## α-cristobalite SiO₂(101) with a single-silanol density of 4.9 nm⁻², reaction Al-O-H* + GaMe3 → Al-O-GaMe2* + CH4 (next cycle's ligand exchange; following O-H* + AlMe3 → O-AlMe2* + CH4 and then O-AlMe2* + H2O → O-AlMe(OH)* + CH4 and then O-AlMe(OH)* + H2O → O-Al(OH)2* + CH4; the grafted Al is bonded to one O and one OH of the surface), slab area 1.63 nm² per cell
r2SCAN+rVV10 results
remark: this method missed its lab check on barriers; the reference surface relaxed to a lower form; the starting fragment isn't quite the equation's
activation energy Ea measured from the adsorbed state: 0.49 eV
TS energy relative to isolated reactants: -0.63 eV
activation barrier for the reverse reaction, starting from the adsorbed products: 1.59 eV

## Ge(001) surface with a 2×1 surface unit cell and H termination, reaction GeCl2(g) + H* → GeHCl2* (insertion in a surface bond) at a surface Ge atom, periodic surface cell, 2.56 nm²
ωB97M-V//r2SCAN+rVV10 with a CCSD(T) cluster correction results
remark: not checked against measurements
Ea from the adsorbed state: 1.34 eV
ETS relative to separated reactants: 0.67 eV
energy barrier of the reverse step: 1.81 eV
energetic span δE, max(Ej − Ei) with state j after state i: 1.34 eV